MACE-MPA-0 (machine-learned potential) predicts that AlPbO3 (P-31m) has a lowest ω_opt(Γ) (< 0 if imaginary) of -86.61 cm-1. r2SCAN+SOC predicts that Nb₂GeC MAX phase (P6₃/mmc, hexagonal) has an electronic DOS in a window of about ±0.2 eV centered on the Fermi energy of 0.333 states/eV per atom.